{"compound": "hexagonal ordered InSe0.5S0.5", "space_group": "P-6m2, No. 187", "system": "+0.8% biaxial strain in the (0001) plane", "method": "PBE+D3", "energy relative to the unstrained cell [meV/atom]": 0.898, "mean in-plane stress, positive in tension [GPa]": 0.632}
{"compound": "TiNbCo4", "space_group": "F-43m", "system": "+1.5% biaxial strain in the (001) plane", "method": "GGA-PBE", "density [g/cm³]": 8.222, "mean distance to the nearest neighbour [Å]": 2.486, "shortest distance from Nb to its first shell of neighbours [Å]": 2.754, "longest distance from Nb to its first shell of neighbours [Å]": 2.913, "strain normal to the (001) plane [%]": -1.290}
{"compound": "VSSe", "system": "2D sheet", "method": "GGA-PBEsol", "mean distance to the nearest neighbour [Å]": 2.375, "height between the outermost atoms [Å]": 3.063, "lattice constant a [Å]": 3.199, "mean distance from the V site to its 6 nearest neighbours [Å]": 2.401}
{"compound": "rhombohedral PbCdTe2", "space_group": "R3m, No. 160", "method": "GGA-PBE", "mean electron effective mass [electron masses]": 0.22}